First-principles data

crystal  space group  system  theory  remark  result
rutile GeO2  P42/mnm  Cu migration by the interstitial mechanism, path: the lowest for long-range travel along one line, charge +1  r²SCAN  a rival form or path lies close; not checked against measurements  migration barrier at a hydrostatic volumetric strain of -1.5% 0.111 eV; migration barrier at a hydrostatic volumetric strain of +1.5% 0.081 eV; migration barrier E_m (ε_biaxial = -2%, (001) plane) 0.179 eV; migration barrier E_m (ε_biaxial = +2%, (001) plane) 0.030 eV; lowest migration barrier over all orientations with uniaxial stress along [100] giving -1% strain 0.106 eV; lowest migration barrier over all orientations with uniaxial stress along [100] giving +1% strain 0.088 eV
water-induced splitting of the Si–N linkage of SiF3-NHSi(OH)3 (a molecular model of silicon nitride) in aqueous media  -  3 further explicit waters, in pure water, associative path  r2SCAN-D4/SMD//B3LYP-D4  this method missed its lab check; ωB97M-V's Si-N barriers are far below those from measured etch rates  activation free energy at 25 °C (largest rise from the reactants or any earlier minimum) 16.2 kJ mol⁻¹; common logarithm of the transition-state theory (TST) rate per bond per second in pure water at 25 °C 9.9